Simulation summary

Cl6PdPt2 (C2/m, no. 12) by GLLB-SC => theoretical difference between the direct and fundamental band gaps (GLLB-SC) 0.24 eV
GaO4Sb (I41md, no. 109) by GLLB-SC => theoretical difference between the direct and fundamental band gaps (GLLB-SC) 0.00 eV